With transition-state theory on RPBE with r2SCAN+rVV10's prefactor, we obtain for a single adsorbed niobium atom on a pseudomorphic niobium double layer supported on Ta(110) (remark: not checked against measurements; functionals disagree on its spin; the added element's arrangement is assumed) a surface-diffusion hop rate per path, lowest-barrier direction, 25 °C of 2e+08 s⁻¹, a surface-diffusion hop rate per path, lowest-barrier direction, 100 °C of 1.2e+09 s⁻¹, a surface-diffusion hop rate per path, lowest-barrier direction, 250 °C of 9.7e+09 s⁻¹ and a surface-diffusion hop rate per path, lowest-barrier direction, 400 °C of 3.1e+10 s⁻¹.